{"compound": "double-layer YPS4", "method": "r2SCAN+rVV10", "out-of-plane interlayer force constant per unit area [GPa/nm]": 36.2, "interlayer shear stiffness [GPa/nm]": 14.4, "vertical gap between the layers' outermost atomic centres [Å]": 1.667}
{"compound": "film of Y2O3(110) (Ia-3) on W(110) (Im-3m)", "method": "r2SCAN+rVV10", "remark": "an idealized interface; this method failed its lab check", "inverse interfacial capacitance density in the static limit [m²/F]": -0.1, "static EOT adder with relaxed ions [Å]": 0.0}
{"compound": "TiAl(101) (P4/mmm) on a ZnGeO3(0001) (R-3) substrate", "method": "r2SCAN+rVV10 with HSE06 band edges", "remark": "this method failed a lab check: a barrier's change between two metals on one substrate", "E_c − E_F at the interface [eV]": 0.43, "E_F − E_v at the interface [eV]": 4.03}
{"compound": "film of AuSn(10-10) (P63/mmc) on Ba2MgWO6(100) (Fm-3m)", "method": "r2SCAN+rVV10", "shortest nearest-neighbour distance across the interface [Å]": 2.14, "interface dipole barrier [eV]": 2.72}